Computed values

Task: estimate the r²SCAN result for a zinc substitutional on aluminum (ZnAl) in YAG (Y$_3$Al$_5$O$_{12}$) (Ia-3d) (on the 24d site with 4 O neighbours at a mean 1.77 Å) (remark: this charge state isn't settled).
Answer: minimum Zn–O interatomic distance in charge state +2 1.78 Å, off-centre displacement of the Zn atom at charge +2 0.99 Å, minimum Zn–O interatomic distance in charge state 0 1.87 Å and off-centre displacement of the Zn atom at charge 0 0.02 Å

Q: What does r²SCAN give for the zinc interstitial (Zn$_{i}$) in ferroelectric orthorhombic ZrO$_2$?
A: The minimum Zn–O interatomic distance in charge state 0 is 1.97 Å.

Task: estimate the HSE06 result for a zinc substitutional on zirconium (ZnZr) in ordered Hf$_{0.5}$Zr$_{0.5}$O$_2$ (P-1) (an ordered alloy) (remark: this charge state isn't settled).
Answer: minimum Zn–O interatomic distance in charge state +2 1.95 Å, off-centre displacement of the Zn atom at charge +2 0.82 Å, minimum Zn–O interatomic distance in charge state +1 2.01 Å, off-centre displacement of the Zn atom at charge +1 0.54 Å, minimum Zn–O interatomic distance in charge state 0 2.00 Å and off-centre displacement of the Zn atom at charge 0 0.30 Å

Task: estimate the r²SCAN result for interstitial Zn in HfSiO4 (I41/amd).
Answer: minimum Zn–O interatomic distance in charge state +2 1.91 Å, minimum Zn–O interatomic distance in charge state 0 1.83 Å and minimum Zn–O interatomic distance in charge state -2 1.88 Å

Q: What does DD-RSH-CAM give for the zinc interstitial (Zn$_{i}$) in ferroelectric LiNbO$_3$ (R3c) (remark: the guest may have taken a host atom's site)?
A: The minimum Zn–O interatomic distance in charge state +2 is 2.02 Å and the minimum Zn–O interatomic distance in charge state +1 is 2.03 Å.

Task: estimate the DD-RSH-CAM result for Zn on Ti's site in cubic SrTiO3 (Pm-3m).
Answer: minimum Zn–O interatomic distance in charge state +2 1.93 Å, off-centre displacement of the Zn atom at charge +2 0.21 Å, minimum Zn–O interatomic distance in charge state +1 1.88 Å, off-centre displacement of the Zn atom at charge +1 0.33 Å, minimum Zn–O interatomic distance in charge state -2 2.06 Å and off-centre displacement of the Zn atom at charge -2 0.00 Å

Task: estimate the HSE06 result for the zinc interstitial (Zn$_{i}$) in rutile SnO$_2$ (P4$_2$/mnm).
Answer: minimum Zn–O interatomic distance in charge state +2 1.90 Å

Task: estimate the DD-RSH-CAM result for interstitial Zn in bixbyite In2O3 (Ia-3).
Answer: minimum Zn–O interatomic distance in charge state +2 2.10 Å